When a Lu dopant on a Mn site in L10 MnAl (1 in 16) is calculated with PBEsol+DMFT, the largest lasting moment of a d shell in the paramagnet is 2.884 μB and the largest instantaneous moment of a d shell is 3.185 μB.